Computed values

perovskite YTiO3 (Pnma) by r²SCANh -> polycrystalline shear modulus G 80.0 GPa, polycrystalline elastic modulus E 211 GPa, ν_iso 0.320, C11 319 GPa, C12 163 GPa, C13 166 GPa